Ba1 Cl1 O3 V1 (No. 62), (101) surface plane, Cl termination above Ba; DFT-r2SCAN; surface formation energy: 0.47 J/m²
NbBe12 (I4/mmm), (110) surface, ending in half a plane of Be over 2 Be and 2 Be; DFT-r2SCAN; workfunction: 4.88 eV
MnPO4 (Pnma), O and P on each other's sites, charge: 0; r2SCAN+U (remark: ends as another defect, in which an exchanged atom lies far from the site that it was given); site-exchange energy for two neighboring atoms: 9.28 eV
Mn2 Ru1 Sn1 (No. 119), (101) surface plane, a half layer of Mn termination above Mn and Ru and, on the other side, a half layer of Mn termination above Sn; DFT-r2SCAN; average surface energy of the two slab faces: 1.58 J/m²; directionally averaged mean tensile surface stress f: 1.9 N/m
Ca4 O6 Ru1 (No. 167), (11-20) surface plane, Ca2O2 termination above Ca; DFT-r2SCAN; mean of the two principal surface stresses (tension positive): -0.5 N/m
Ge1 O4 Si1 (No. 152), (01-12) surface plane, O termination above O, from the bulk band edges; DFT-HSE06; electron affinity: 2.84 eV
Gd1 H1 O5 S1 (No. 14), (001) surface plane, O termination above H, 2 O and S, from the bulk band edges; DFT-HSE06; electron affinity: 1.71 eV
Cd1 In1 S4 Y1 (No. 74), neutral missing sulfur atom, site 8h at 0 0.02 0.25, S-rich; DFT-r2SCAN; E_f (unrelaxed): 3.64 eV; Δμ_tot: 0.0 μB
Ge1 Mn2 (No. 194), (11-20) surface plane, Ge1 Mn2 termination above Ge1 Mn2; DFT-r2SCAN; workfunction: 4.27 eV
TaNb2B6 (P6/mmm), (10-13) surface, ending in 3 B over TaNb2; DFT-r2SCAN; mean of the two principal surface stresses (tension positive): 4.9 N/m
MnPdSi (P-62m), (20-21) surface, ending in half a plane of Pd over MnSi, pattern: 1 of 2 that end so; DFT-r2SCAN; surface formation energy: 1.51 J/m²
M'-type lutetium orthotantalate, fluorine substitutional on oxygen, site 4g at 0.25 0.08 0.59; r2SCAN with HSE06 band edges; (+1/0) thermodynamic transition level above the valence band edge: 4.49 eV; (+1/0) thermodynamic transition level below the conduction band edge: 1.27 eV